Simulation summary

compound & symmetry & functional & result \\
\hline
Fr$_{2}$K$_{4}$Zn$_{2}$O$_{5}$ & C2/m & r2SCAN meta-GGA & hole effective mass along a direction 7° from [10$\bar{1}$] 16 m_e \\
Pd$_{5}$AuZn$_{6}$ & Cmmm & r2SCAN meta-GGA & V/N 14.2 Å³/atom \\
Ca3Co2Si4O14 & Cm & r2SCAN+U & E above hull 81 meV/atom; volumetric mass density 3.09 g/cc \\
Sc$_{2}$C & Cmcm & r2SCAN meta-GGA & first-neighbor distance r(Sc–C) 2.21 Å \\